DFT results

Within AK13, C17H22B10 in P-1 (at 0.5 GPa) (remark: doubtful) is found to have an electron effective mass of 8.27 m_e.

Hf₂In₂O₇ in No. 12 (at the lattice parameters of Ga₂Hf₂O₇) was studied in DFT-r2SCAN, where its electron effective mass equals 0.42 m_e.

Within DFT-r2SCAN, Cd₃Mg₃SSe₅ in No. 8 is found to have an electron effective mass of 0.18 m_e.

Within DFT (LDA), C₃H₃IN₂O₃ in No. 11 (remark: doubtful) is found to have an electron effective mass of 4.66 m_e.

BeCd₆Se₇ in No. 146 was studied in DFT-r2SCAN, where its electron effective mass equals 0.12 m_e.

davemaoite (calcium metasilicate) in No. 221 (under biaxial strain of -1.5% in the (001) plane) was studied in AM05, where its electron effective mass equals 0.39 m_e.

Within WC, Cd₂MgTe₃ in No. 156 is found to have an electron effective mass of 0.09 m_e.

O₉PbSn₄ in No. 5 was studied in SG4, where its electron effective mass equals 1.56 m_e.

CdH₆Sr₂ in No. 164 (at the lattice parameters of Sr₂MgH₆) was studied in mBEEF, where its electron effective mass equals 0.37 m_e.

Within r²SCAN+D3(BJ), As₂F₆H₈Ti in No. 164 (remark: doubtful) is found to have an electron effective mass of 6.32 m_e.

Within rVV10, C₆H₈O₄ in No. 2 (remark: doubtful) is found to have an electron effective mass of 3.38 m_e.

BaOsGeO6 in P-31c was studied in DFT-r2SCAN (remark: doubtful: the gap is so narrow that the bands may be inverted), where its electron effective mass equals 1.96 m_e.